Simulation summary

- Ti2CoIr2AuAl2 (P-4m2): DFT-r2SCAN wavelength at the reflectance minimum 530 nm, reflectance at the dip minimum 43 %
- Pd7Ge2Bi (I4/mmm): DFT-r2SCAN optical absorption per unit volume of a small spherical particle in water between 400 and 700 nm 18 μm²/μm³, optical absorption per unit volume of a small spherical particle in water between 700 and 1350 nm 5.0 μm²/μm³
- Ta6NiRu (Pm-3): DFT-r2SCAN volume per atom 16.6 A^3/atom
- ZrBi4 (I-42m): r2SCAN+rVV10 (ρλ)_max (worst transport axis) 22.1 ×10⁻¹⁶ Ω m²
- LaRu2GeN (Cmcm): DFT-r2SCAN La 5d orbital occupancy per atom 1.9, occupied La 5d band centre relative to EF -2.87 eV, La 4f orbital occupancy per atom 0.2, occupied La 4f band centre relative to EF -2.14 eV, Ru 4d orbital occupancy per atom 7.1, occupied Ru 4d band centre relative to EF -2.68 eV
- MnInO3 (P63cm): r2SCAN+U effective mass of electrons 0.84 mₑ
- ScNi4Ga2Al (R-3m): DFT-r2SCAN (remark: metallic, and in good metals electrons carry most of the heat) ratio of bulk to shear moduli (K/G) 2.76, longitudinal sound velocity 5.54 km/s, transverse speed of sound 2.74 km/s, mean sound velocity vm 3.07 km/s, characteristic Debye temperature Θ 393 K, lower limit of lattice thermal conductivity 1.1 W/m·K
- Pd4AuSn (C2/m): DFT-r2SCAN Pd 4d orbital occupancy per atom 9.4, occupied Pd 4d band centre relative to EF -2.56 eV, Au 5d orbital occupancy per atom 9.7, occupied Au 5d band centre relative to EF -4.46 eV, Sn 5s orbital occupancy per atom 1.4, occupied Sn 5s band centre relative to EF -8.14 eV
- Ba9Sc2Si6O24 (R-3): DFT-r2SCAN volume per atom 15.1 A^3/atom
- NbMnSi (P4/nmm): DFT-r2SCAN Drude plasma frequency 3.73 eV, rms band velocity at the Fermi level 3.94 ×10⁵ m/s, product of resistivity and mean free path 14.7 ×10⁻¹⁶ Ω m², minimum plasma frequency 3.66 eV, Drude plasma energy (maximum over directions) 3.76 eV, ρλ product along the best axis 14.4 ×10⁻¹⁶ Ω m²
- ScHf4S8 (R-3m): DFT-r2SCAN (remark: metallic, and in good metals electrons carry most of the heat) ratio of bulk to shear moduli (K/G) 1.44, longitudinal sound velocity 4.62 km/s, transverse speed of sound 2.78 km/s, mean sound velocity vm 3.07 km/s, characteristic Debye temperature Θ 332 K, lower limit of lattice thermal conductivity 0.75 W/m·K
- Ac2VN3 (C2/c): DFT-r2SCAN Ac 6d orbital occupancy per atom 1.5, occupied Ac 6d band centre relative to EF -3.30 eV, Ac 5f orbital occupancy per atom 0.4, occupied Ac 5f band centre relative to EF -3.41 eV, V 3d orbital occupancy per atom 3.3, occupied V 3d band centre relative to EF -3.63 eV
- ZrSi2-type LuGe2: DFT-r2SCAN Drude plasma frequency 5.72 eV, rms band velocity at the Fermi level 8.15 ×10⁵ m/s, product of resistivity and mean free path 13.3 ×10⁻¹⁶ Ω m², minimum plasma frequency 3.91 eV, Drude plasma energy (maximum over directions) 6.92 eV, ρλ product along the best axis 9.57 ×10⁻¹⁶ Ω m²
- C14H10O4S2 (C2/c): r2SCAN+rVV10 shifted to the HSE06 gap static index of refraction (electronic only) 1.89, high-frequency dielectric constant 3.57, n(589 nm) 1.96, long-wavelength Δn 0.285, Δn(589 nm) 0.331, Vd 15
- MnAg3Au4 (I4/mmm): DFT-r2SCAN Mn 3d orbital occupancy per atom 5.4, occupied Mn 3d band centre relative to EF -3.66 eV, Ag 4d orbital occupancy per atom 9.9, occupied Ag 4d band centre relative to EF -4.74 eV, Au 5d orbital occupancy per atom 9.8, occupied Au 5d band centre relative to EF -4.58 eV
- Ti6PdIn (Pm-3): DFT-r2SCAN bulk modulus 119 GPa
- beta-Ag2CO3: DFT-r2SCAN mean Bader effective charge QB of Ag 0.68 e, mean Bader effective charge QB of C 2.34 e, mean Bader effective charge QB of O -1.23 e
- luberoite (Pt5Se4): DFT-r2SCAN elastic tensor component C11 236 GPa, elastic tensor component C12 134 GPa, elastic tensor component C13 90.8 GPa, elastic tensor component C22 178 GPa, elastic tensor component C23 114 GPa, elastic tensor component C33 208 GPa
- Ag3Au7Zn2 (P2/m): DFT-r2SCAN mean imaginary part of the interband dielectric function from 800 to 2500 nm 44
- CdO (I4/m): DFT-r2SCAN in-plane electron effective mass m*ab 0.20 mₑ, effective electron mass in the c direction 0.17 mₑ; vs experiment: CdO (Fm-3m): electron mass = 0.2 m_e (300 K), electron mass = 0.3 m_e
- Sn5TeSe4 (I4): r2SCAN+rVV10 shortest Sn–Se distance 2.82 angstrom, shortest Sn–Te distance 3.00 angstrom
- Ba2Zn2F9 (Pnma): DFT-r2SCAN d(log moment)/d(log volume) 0.06, bulk modulus B 64.2 GPa
- RbTl2ErBr6 (R3): r2SCAN+rVV10 (remark: 4f levels left out) energy above the hull (EAH) 38 meV/atom, crystallographic density Dx 5.07 g/cc, heat of formation with spin-orbit effects included -1.584 eV atom⁻¹
- Ba2Ca3Al5Sn (P-6m2): DFT-r2SCAN bulk modulus 39 GPa
- Mn5AuCl12 (C2/m): r2SCAN+U+rVV10 formation energy per atom -1.38 eV atom⁻¹
- Cu3Pd3Se8 (R-3m): DFT-r2SCAN volume per atom 20.1 A^3/atom
- MgCdTeSe (Cc): r2SCAN+rVV10 effective mass of electrons 0.17 mₑ
- Rh3ZnIn2 (P4/mmm): DFT-r2SCAN modulus of rigidity (G) 79.3 GPa, E 208 GPa, Poisson ratio 0.31, crystallographic density Dx 10.9 g/cc, bulk modulus B 180 GPa, universal elastic anisotropy (AU) 0.22
- TiNiPd (C2/m): DFT-r2SCAN Drude plasma frequency 3.64 eV, rms band velocity at the Fermi level 3.66 ×10⁵ m/s, product of resistivity and mean free path 15.2 ×10⁻¹⁶ Ω m², minimum plasma frequency 3.27 eV, Drude plasma energy (maximum over directions) 4.13 eV, ρλ product along the best axis 12.0 ×10⁻¹⁶ Ω m²
- EuNi2As2 (I4/mmm): DFT-r2SCAN wavelength at the reflectance minimum 440 nm, reflectance at the dip minimum 29 %
- MgTe (I4/m): r2SCAN+rVV10 effective mass of electrons 0.26 mₑ
- K2LiPuBr6 (P21/c): r2SCAN+U site-resolved magnetic moment (Pu) 4.80 μ_B